amorphous ternary oxide containing indium and zinc in a mole ratio of 2 to 1, Zn atom (bonded to 5 O at 1.93 to 2.34 Å), quenched structure 6, no defects | r²SCAN (remark: such values missed their lab check; a learned potential made the glass) | ⁶⁷Zn NQCC (C_Q): -19.9 MHz | asymmetry ηQ of the quadrupole coupling tensor: 0.77
ferroelectric orthorhombic HfO2, pair made of interstitial O and Si replacing Hf, charge +1, spin 1/2, about C1 symmetry, nucleus: O with 1 O at 1.31 Å, 1 Si at 1.81 Å and 1 Hf at 2.87 Å, part of the defect and with the most spin | DD-PBE0 on HSE06 geometries (remark: the electron may be partly the host's own) | isotropic ¹⁷O hyperfine constant A_iso: -50.3 MHz | anisotropic part b of the ¹⁷O hyperfine interaction (A∥ = a_iso + 2b): -99.2 MHz | ¹⁷O CQ: 13.1 MHz | atomic spin population (Voronoi partitioning): 0.547 electrons
bare Co(0001) facet, reaction CCTBA → CO* + C11H10Co2O5* (dissociative adsorption), 0.84 nm² supercell | RPBE//r2SCAN+rVV10 (remark: r2SCAN+rVV10 missed its lab check on barriers; crowded by its periodic images) | activation barrier from the adsorbed state: 0.45 eV | apparent activation energy (TS relative to the separated reactants): 0.68 eV | reverse activation energy: 0.44 eV | overall reaction barrier, maximum energy rise from any state to a subsequent state: 0.68 eV
an extra Ag atom in hydrogenated amorphous silicon carbonitride (SiCN:H) with 39% H, charge -1, Fermi level at mid-gap, mean over cells' lowest sites | HSE06 on r2SCAN geometries (remark: not checked against measurements; the glass is a bond-switching model) | solution energy relative to a free Ag atom: -0.26 eV
diamond-cubic Ge in Fd-3m, pair made of S at a substitutional site and Ga at a substitutional site, approximately trigonal (C_3v) centre, charge q = 0, spin state S = 1/2, lattice constants from experiment | HSE (remark: the cell is far too small for this state; sensitive to the k-mesh) | total gallium spin population: 0.01 electrons | total germanium spin population: 0.93 electrons | total sulfur spin population: 0.06 electrons
monoclinic ZrO2 in P21/c, Al on Zr's site next to C on O's site, charge 0, spin 1/2, on the O site with 3 Zr at a mean 2.09 Å, about C1 symmetry, nucleus: Zr with 7 O at 2.03 to 2.34 Å, 3.31 Å from the atom with the most spin | PBEsol on HSE06 geometries (remark: this charge is never the stable one) | ⁹¹Zr quadrupole coupling constant CQ: 28.9 MHz | atomic spin population (Voronoi partitioning): 0.015 electrons
a-Si3N4 surface (4.3 NH2 nm⁻², 4.3 NH nm⁻²), band of the antisymmetric Si-N stretch of N bonded to Hf and three Si (the lower in wavenumber of 2 such; one mode per cell) at the reacting site after the step N-H* + HfCl4 → N-HfCl3* + HCl, 1.2 nm² surface cell | GGA-PBEsol (remark: such values missed their lab check in r2SCAN+rVV10; one small patch, and a learned potential made the glass; the product may have lower forms) | harmonic normal-mode frequency: 804 cm⁻¹
Pb2ZrTiO6 in R3m, Cd on Pb's site, on the 3a site with 9 O neighbours at a mean 2.77 Å | r²SCAN (remark: this charge state isn't settled) | Cd–O nearest-neighbour bond length for charge +2: 2.24 angstrom | displacement of Cd from the lattice site in charge state +2: 0.38 angstrom | Cd–O nearest-neighbour bond length for charge 0: 2.32 angstrom | displacement of Cd from the lattice site in charge state 0: 0.31 angstrom | Cd–O nearest-neighbour bond length for charge -2: 2.87 angstrom | displacement of Cd from the lattice site in charge state -2: 0.26 angstrom
transition state for the gas-phase ligand-exchange reaction Ti(CH3)Cl3 + Al(C2H5)3 → Ti(C2H5)Cl3 + Al(C2H5)2(CH3), step 2 of 2 along the singlet reaction coordinate | ωB97X-D3(BJ) | Ti-C bond length (bond that breaks during the reaction): 3.09 angstrom | MBO of the Ti–C bond that breaks in the reaction: 0.12 | Al-C bond length (bond that breaks during the reaction): 2.67 angstrom | MBO of the Al–C bond that breaks in the reaction: 0.07 | r(Ti–C) for the bond made in the reaction: 2.06 angstrom | Ti-C Mayer bond order (bond formed by the reaction): 1.06
alpha-GaN, pair made of Sc replacing Ga and Be replacing Ga, net magnetization 1 μB (q = 0), 0 μB (q = -1) | r2SCAN + one-dimensional multiphonon theory with HSE06 coupling (remark: one charge would lose its carrier to a band; from an extrapolated curve; such values missed their lab check badly, and real capture can be far faster) | hole capture cross section by direct multiphonon emission at 300 K for the defect in charge state -1: 3e-16 cm²
a-Ga2O3, O atom (bonded to 3 Ga at 1.83 to 2.26 Å), quenched structure 6, no defects | r²SCAN (remark: such values missed their lab check; a learned potential made the glass) | nuclear quadrupole coupling constant C_Q of ¹⁷O: 5.33 MHz | asymmetry ηQ of the quadrupole coupling tensor: 0.82
cubic diamond (C), pair made of H at an interstitial site and S at a substitutional site, charge +1, C3v symmetry, local vibrational mode: the highest of 2, mainly a stretch of S-H | r²SCAN | fraction of the mode's kinetic energy localized on the defect's H atom: 0.98 | mode kinetic energy fraction on S at 1.27 Å from the defect's H: 0.02 | tilt of the defect H atom's oscillation direction away from ⟨111⟩: 0 °
reaction Al(CH3)3* → Al(CH3)2* + CH3* on Al-terminated RuAl(100) precovered with 3.1 (Cp) per nm², supercell area of 1.61 nm² | harmonic transition-state theory on rev-vdW-DF2 (remark: this method missed its lab check on clean surfaces' barriers; an adsorbed state may be short-lived; the barrier may be far too high, as the path may not begin at the reactant's lowest pose) | log10 of the backward rate constant in site⁻¹ s⁻¹ at 300 °C and unit coverages: -1.3
a single Ti adatom on bare β-Mo2N(001) | transition-state theory on rev-vdW-DF2 (remark: the same calculation in r2SCAN+rVV10 missed its lab check on barriers) | hopping rate per path in the easiest direction at 25 °C: 4100 s⁻¹ | hopping rate per path in the easiest direction at 100 °C: 270000 s⁻¹ | hopping rate per path in the easiest direction at 250 °C: 3.1e+07 s⁻¹ | hopping rate per path in the easiest direction at 400 °C: 4.3e+08 s⁻¹
rhombohedral MoS2, Li replacing Mo | HSE | (-/0) acceptor level above the valence band: 0.11 eV | (-/0) acceptor level below the conduction band: 1.19 eV | (2-/-) double acceptor level above the valence band: 0.73 eV | (2-/-) double acceptor level below the conduction band: 0.57 eV
amorphous In-Zn oxide (In:Zn = 1:1), O atom (bonded to 2 In and 2 Zn; 2.91 Å from the defect) at interstitial H (charge -1; as H on metal; nearest metals Zn at 1.7 Å, Zn at 1.7 Å, Zn at 2.1 Å, In at 3.4 Å and Zn at 3.5 Å) | HSE06 on r2SCAN geometries (remark: such values missed their lab check; a learned potential made the glass; usually not the lowest form at this charge; includes a lasting rearrangement of the glass; the sign means little, as η is near 1) | nuclear quadrupole coupling constant C_Q of ¹⁷O: -2.69 MHz
Sb-doped 2H-MoSe2 (P63/mmc, 6.25% of Se sites substituted, 2.0×10²¹ cm⁻³), bulk layered material, neutral dopants in a periodic supercell, r2SCAN+rVV10 lattice constants of the pristine host | r2SCAN+rVV10 (remark: not checked against measurements; rough, as the carriers share unlike valleys) | mean linear strain ε_lin if the fixed-cell constraint were released: 0.314 % | strain along the c axis if the cell were allowed to relax: 0.336 % | in-plane lattice strain (⊥ c) on relaxing the cell: 0.302 % | linear lattice strain per unit dopant concentration: 1.55 Å3 | calculated Eg(strained) − Eg(unstrained) for the dopant-induced lattice strain alone: 0.012 eV
lone Cr ad-atom on Ag(111) | GGA-PBEsol (remark: the same calculation in r2SCAN+rVV10 missed its lab check on barriers) | ΔE_hop, easy direction: 0.046 eV
reaction HfCpCl2* → HfCl2* + (Cp)* on Si-terminated HfSi(210) (axes b < c < a) | harmonic transition-state theory on rev-vdW-DF2 (remark: this method missed its lab check on barriers; DFT didn't follow the whole path) | log10(kf/s⁻¹) at 200 °C: -1.4 | log10(kf/s⁻¹) at 300 °C: 1.1 | log10(kf/s⁻¹) at 400 °C: 3.0 | log10 of the backward rate constant in site⁻¹ s⁻¹ at 300 °C and unit coverages: 8.2
wurtzite AlN in P63mc, Si on Al's site next to interstitial N, charge +1, spin 1/2, about Cs symmetry, nucleus: Al with 4 N at 1.86 to 1.88 Å, 2.9 Å from the atom with the most spin | PBEsol on HSE06 geometries | ²⁷Al quadrupolar coupling constant: 6.49 MHz | atomic spin population (Voronoi partitioning): 0.001 electrons
the aqueous cleavage of the Zr-O bond of Zr(OH)3-OZr(OH)3 (a cluster model of ZrO2) by F⁻, 1 further explicit water, etchant at 1 mol/L, a path on which the metal first binds the new group | ωB97M-V/SMD//B3LYP-D4 (remark: this method missed its lab check; includes the metal's uptake of water; the metal may hold too few waters; with so few waters the separated reactants lie too high, so the etchant seems too reactive; forms with a further bridge, which can be much lower, were left out) | E_elec(PC) rel. to isolated reactants: -99.2 kJ/mol
InN (space group P6_3mc) doped with 4.5×10²⁰ cm⁻³ of C replacing 1.39% of the In atoms, neutral dopant superlattice, lattice fixed at the undoped r2SCAN value, Cs site, without SOC | r²SCAN (remark: not checked against measurements) | number of conduction electrons per impurity atom: 1
wurtzite AlN(0001) film sandwiched between two Pt(111) electrodes under short-circuit boundary conditions, 8 cation planes thick, fcc Pt strained to fit the film, abrupt single-domain model, with 2/3 N added for each outermost cation at its top interface, polarized toward the top interface | RPBE on r2SCAN+rVV10 geometries (remark: not checked against measurements; an electrode reconstructed) | out-of-plane internal field E_int in the film (positive if parallel to the polarization): -1.2 MV/cm
CO adsorbate on an InP(100)-(2×2) slab ending in P dimers that each hold one H atom, non-dissociative adsorption, θ = 0.72 nm⁻² | r2SCAN+rVV10 (remark: at best metastable, as a reacted form is lower in r2SCAN+rVV10; a bond of the surface opens) | net charge of the adsorbed species by Bader partitioning: -0.82 e | adsorption-induced change in vacuum level, ΔE_vac: 0.17 eV